compound; symmetry; system; functional; remark; result
AgKO2; Cmcm; -; DFT-PBEsol; -; B0 33 GPa
Sr2Zn4AlSn3; P-4m2; -; PET-MAD-S 1.6 (machine-learned potential); -; cell volume per atom 23.1 Å³ per atom
Au3MgZn4; C2/m; (010) surface plane, 5.5 Å thick film; BEEF-vdW; -; electronic density of states near the Fermi level (within about 0.2 eV) 0.374 states/eV per atom
C8Mg7N16Y; P2/m; two solute atoms far from each other; DFT-HSE06; -; "theoretical largest spacing between adjacent energy levels near the Fermi level 4.501 eV; theoretical E_gap (HOMO-LUMO) 0.000 eV"
AgN2Ta; I-42d; -; PET-OMAD-S (machine-learned potential); -; formation enthalpy -0.47 eV/atom
MgZnGa4O8; R3m; Al substituting for Ga (4-fold site), 1 in 16; DFT-r2SCAN; -; "lattice parameter along the a axis 5.870 angstrom; length of lattice vector c 14.32 angstrom; average nearest-neighbor distance at the 4-coordinate dopant site 1.834 angstrom; relative change in volume per atom -0.458 %"
AlAsGaSb; Pmm2; (010) surface plane, 6.3 Å thick film; HISS; doubtful: it includes the strain energy of another functional's geometry; surface energy σ 0.75 J/m2
TaRhCu2; I-4m2; neutral Ta vacancy, 36-atom cell; DFT-r2SCAN; -; "average outward displacement of the defect's nearest neighbors -0.047 angstrom; largest atomic shift in the host crystal 0.115 angstrom"